According to DFT (r2SCAN), an O atom (bonded to 1 In, 1 Ga and 1 Zn; 3.66 Å from the defect) at an O vacancy (charge 0; the missing O was bonded to 2 In and 1 Ga; nearest metals In at 1.4 Å, Ga at 1.7 Å, In at 2.2 Å, Ga at 3.7 Å and Ga at 3.7 Å) in am-InGaZnO4 (remark: such values missed their lab check; a learned potential made the glass) has a quadrupole coupling C_Q of ¹⁷O of 5.68 MHz and a field-gradient asymmetry η of 0.64.
At the LAK on r2SCAN geometries level, an O atom (bonded to 2 In, 1 Ga and 1 Zn; 3.83 Å from the defect) at an O vacancy holding one H (charge +1; as H on metal; the missing O was bonded to 1 In and 2 Zn; nearest metals Zn at 2.0 Å, Zn at 2.2 Å, In at 2.5 Å, Zn at 3.0 Å and In at 3.1 Å) in In-Ga-Zn oxide (amorphous, 2:1:3 metal atomic ratio) (remark: such values missed their lab check; a learned potential made the glass; the sign means little, as η is near 1) shows a quadrupole coupling C_Q of ¹⁷O of 3.03 MHz.
According to HSE06 on r2SCAN geometries, an O atom (neighbours Ga at 1.89 Å (which has 4 O), Ga at 1.90 Å (3 O), Zn at 2.05 Å (4 O), Zn at 2.37 Å (4 O); 2.36 Å from the defect) at an O vacancy (charge 0; the missing O was bonded to 1 In, 1 Ga and 2 Zn; nearest metals Ga at 1.7 Å, In at 1.9 Å, Zn at 2.4 Å, Zn at 2.9 Å and Zn at 2.9 Å) in In-Ga-Zn oxide (amorphous, 3:1:2 metal atomic ratio) (remark: such values missed their lab check; a learned potential made the glass; includes a lasting rearrangement of the glass) has a quadrupole coupling C_Q of ¹⁷O of 3.77 MHz and a field-gradient asymmetry η of 0.41.
According to r2SCAN with semicore states, an O atom (bonded to 2 In and 1 Zn at 2.06 to 2.18 Å) in amorphous In-Ga-Zn oxide (In:Ga:Zn = 2:1:1) (defect-free, quenched sample 2) (remark: such values missed their lab check; a learned potential made the glass) has a quadrupole coupling C_Q of ¹⁷O of 2.10 MHz.
According to LAK on r2SCAN geometries, an O atom (bonded to 2 In and 1 Ga; 2.92 Å from the defect) at an O vacancy holding one H (charge +1; as H on metal; the missing O was bonded to 1 In, 1 Ga and 1 Zn; nearest metals Ga at 1.8 Å, In at 2.1 Å, Zn at 2.4 Å, In at 3.2 Å and Zn at 3.3 Å) in In-Ga-Zn oxide (amorphous, 4:2:3 metal atomic ratio) (remark: such values missed their lab check; a learned potential made the glass) has a quadrupole coupling C_Q of ¹⁷O of 4.09 MHz.
According to DFT (r2SCAN), an O atom (bonded to 4 Zn; 2.95 Å from the defect) at interstitial H (charge +1; as a hydroxyl; nearest metals Ga at 2.5 Å, Zn at 2.5 Å, Zn at 2.6 Å, Zn at 2.7 Å and In at 2.8 Å) in In-Ga-Zn oxide (amorphous, 1:1:4 metal atomic ratio) (remark: such values missed their lab check; a learned potential made the glass) has a quadrupole coupling C_Q of ¹⁷O of 2.87 MHz and a field-gradient asymmetry η of 0.08.
At the DFT (r2SCAN) level, an O atom (bonded to 2 In and 2 Zn at 1.94 to 2.15 Å) in amorphous In-Zn-O with In:Zn = 1:3 (defect-free, quenched sample 4) (remark: such values missed their lab check; a learned potential made the glass; the sign means little, as η is near 1) shows a quadrupole coupling C_Q of ¹⁷O of -2.03 MHz and a field-gradient asymmetry η of 0.96.
According to HSE06 on r2SCAN geometries, an O atom (bonded to 3 In and 1 Zn at 1.97 to 2.22 Å) in In-Ga-Zn oxide (amorphous, 1:1:2 metal atomic ratio) (defect-free, quenched sample 4) (remark: such values missed their lab check; a learned potential made the glass) has a quadrupole coupling C_Q of ¹⁷O of -3.17 MHz.
At the HSE06 on r2SCAN geometries level, an O atom (bonded to 2 Ga and 1 Zn; 3.62 Å from the defect) at an O vacancy holding one H (charge -1; as H on metal; the missing O was bonded to 2 Ga and 2 Zn; nearest metals Zn at 1.9 Å, Ga at 2.1 Å, Ga at 2.1 Å, Zn at 2.2 Å and Zn at 3.2 Å) in amorphous Ga-Zn-O with Ga:Zn = 1:1 (remark: such values missed their lab check; a learned potential made the glass; metals trap two of the electrons, and in HSE06 such forms are almost never as stable as charge +1) shows a quadrupole coupling C_Q of ¹⁷O of -5.18 MHz.
At the DFT (r2SCAN) level, an O atom (bonded to 2 Ga and 1 Zn; 3.90 Å from the defect) at interstitial H (charge +1; as a hydroxyl; nearest metals Ga at 2.3 Å, Zn at 2.4 Å, Ga at 3.3 Å, Zn at 3.3 Å and Zn at 3.4 Å) in In-Ga-Zn oxide (amorphous, 1:3:2 metal atomic ratio) (remark: such values missed their lab check; a learned potential made the glass) shows a quadrupole coupling C_Q of ¹⁷O of 3.91 MHz and a field-gradient asymmetry η of 0.26.
At the HSE06 on r2SCAN geometries level, an O atom (neighbours Ga at 1.89 Å (which has 5 O), Ga at 1.92 Å (5 O), In at 2.13 Å (5 O); 2.59 Å from the defect) at an O vacancy holding one H (charge +1; as H on metal; the missing O was bonded to 3 In and 1 Ga; nearest metals Ga at 2.1 Å, In at 2.2 Å, In at 2.3 Å, In at 2.6 Å and Zn at 3.6 Å) in In-Ga-Zn oxide (amorphous, 3:2:1 metal atomic ratio) (remark: such values missed their lab check; a learned potential made the glass; the sign means little, as η is near 1) shows a quadrupole coupling C_Q of ¹⁷O of 4.96 MHz and a field-gradient asymmetry η of 0.99.
According to r2SCAN with semicore states, an O atom (bonded to 3 In at 2.08 to 2.12 Å) in am-In2O3 (defect-free, quenched sample 3) (remark: such values missed their lab check; a learned potential made the glass) has a quadrupole coupling C_Q of ¹⁷O of 4.85 MHz.
According to LAK on r2SCAN geometries, an O atom (bonded to 1 In and 2 Zn at 1.86 to 2.02 Å) in amorphous In-Zn oxide (In:Zn = 1:1) (defect-free, quenched sample 1) (remark: such values missed their lab check; a learned potential made the glass) has a quadrupole coupling C_Q of ¹⁷O of 3.65 MHz.
At the HSE06 on r2SCAN geometries level, an O atom (bonded to 3 In and 1 Ga; 3.92 Å from the defect) at an O vacancy holding one H (charge -1; as H on metal; the missing O was bonded to 3 In and 1 Ga; nearest metals In at 1.6 Å, In at 1.7 Å, In at 2.5 Å, In at 3.3 Å and In at 3.4 Å) in In-Ga-Zn oxide (amorphous, 4:1:1 metal atomic ratio) (remark: such values missed their lab check; a learned potential made the glass; it may ionize in a larger cell; metals trap two of the electrons, and in HSE06 such forms are almost never as stable as charge +1) shows a quadrupole coupling C_Q of ¹⁷O of 4.09 MHz.
At the HSE06 on r2SCAN geometries level, an O atom (bonded to 2 In and 1 Ga; to 2 In, 1 Ga and 1 Zn without the defect; 2.94 Å from the defect) at an O vacancy (charge 0; the missing O was bonded to 3 In; nearest metals In at 1.7 Å, In at 1.8 Å, In at 2.2 Å, In at 3.2 Å and Ga at 3.6 Å) in In-Ga-Zn oxide (amorphous, 3:1:1 metal atomic ratio) (remark: such values missed their lab check; a learned potential made the glass; the sign means little, as η is near 1) shows a quadrupole coupling C_Q of ¹⁷O of 3.89 MHz.
According to HSE06 on r2SCAN geometries, an O atom (bonded to 2 In and 2 Ga at 1.86 to 2.41 Å) in In-Ga-Zn oxide (amorphous, 1:2:1 metal atomic ratio) (defect-free, quenched sample 2) (remark: such values missed their lab check; a learned potential made the glass) has a quadrupole coupling C_Q of ¹⁷O of -1.64 MHz.
According to DFT (r2SCAN), an O atom (bonded to 3 In and 1 Zn; 2.88 Å from the defect) at an O vacancy holding two H (charge 0; as two H on metals; the missing O was bonded to 1 In and 2 Ga; nearest metals Ga at 1.8 Å, In at 2.1 Å, Ga at 2.5 Å, Zn at 3.3 Å and Ga at 3.4 Å) in amorphous In-Ga-Zn oxide (In:Ga:Zn = 2:3:1) (remark: such values missed their lab check; a learned potential made the glass) has a quadrupole coupling C_Q of ¹⁷O of 1.69 MHz and a field-gradient asymmetry η of 0.40.
At the HSE06 on r2SCAN geometries level, an O atom (bonded to 2 In and 1 Ga; 2.81 Å from the defect) at an O vacancy holding two H (charge 0; as two H on metals; the missing O was bonded to 1 In and 2 Ga; nearest metals Ga at 1.8 Å, In at 2.1 Å, Ga at 2.9 Å, Ga at 3.0 Å and Ga at 3.3 Å) in amorphous In-Ga-O with In:Ga = 1:1 (remark: such values missed their lab check; a learned potential made the glass; includes a lasting rearrangement of the glass) shows a quadrupole coupling C_Q of ¹⁷O of 5.81 MHz.
At the HSE06 on r2SCAN geometries level, an O atom (bonded to 1 In and 2 Ga; 3.96 Å from the defect) at interstitial H (charge -1; as H on metal; nearest metals In at 1.7 Å, In at 3.1 Å, In at 3.2 Å, Ga at 3.4 Å and Ga at 3.5 Å) in In-Ga-Zn oxide (amorphous, 2:2:1 metal atomic ratio) (remark: such values missed their lab check; a learned potential made the glass; usually not the lowest form at this charge; includes a lasting rearrangement of the glass; the sign means little, as η is near 1) shows a quadrupole coupling C_Q of ¹⁷O of -4.37 MHz.
At the DFT (r2SCAN) level, an O atom (bonded to 1 In, 1 Ga and 1 Zn; 3.07 Å from the defect) at an O vacancy (charge 0; the missing O was bonded to 2 In and 2 Zn; nearest metals Zn at 1.6 Å, Zn at 1.7 Å, In at 1.9 Å, In at 2.6 Å and Ga at 3.4 Å) in In-Ga-Zn oxide (amorphous, 2:1:2 metal atomic ratio) (remark: such values missed their lab check; a learned potential made the glass) shows a quadrupole coupling C_Q of ¹⁷O of 5.06 MHz and a field-gradient asymmetry η of 0.49.
At the HSE06 on r2SCAN geometries level, an O atom (bonded to 3 In and 1 Ga at 2.11 to 2.23 Å) in amorphous In-Ga-O with In:Ga = 2:1 (defect-free, quenched sample 1) (remark: such values missed their lab check; a learned potential made the glass) shows a quadrupole coupling C_Q of ¹⁷O of 1.64 MHz.
According to LAK on r2SCAN geometries, an O atom (bonded to 1 In and 2 Ga at 1.80 to 2.50 Å) in In-Ga-Zn oxide (amorphous, 1:4:1 metal atomic ratio) (defect-free, quenched sample 1) (remark: such values missed their lab check; a learned potential made the glass) has a quadrupole coupling C_Q of ¹⁷O of 5.00 MHz.
According to HSE06 on r2SCAN geometries, an O atom (neighbours Ga at 1.88 Å (which has 5 O), Ga at 1.91 Å (5 O), In at 2.02 Å (5 O); 2.51 Å from the defect) at an O vacancy holding one H (charge -1; as H on metal; the missing O was bonded to 2 In and 2 Ga; nearest metals Ga at 1.9 Å, Ga at 2.4 Å, In at 2.5 Å, In at 2.6 Å and In at 2.7 Å) in amorphous In-Ga-O with In:Ga = 1:2 (remark: such values missed their lab check; a learned potential made the glass; metals trap two of the electrons, and in HSE06 such forms are almost never as stable as charge +1) has a quadrupole coupling C_Q of ¹⁷O of 5.90 MHz and a field-gradient asymmetry η of 0.07.
According to HSE06 on r2SCAN geometries, an O atom (bonded to 3 In and 1 Ga at 1.91 to 2.20 Å) in amorphous In-Ga-O with In:Ga = 3:1 (defect-free, quenched sample 3) (remark: such values missed their lab check; a learned potential made the glass; the sign means little, as η is near 1) has a quadrupole coupling C_Q of ¹⁷O of 2.53 MHz.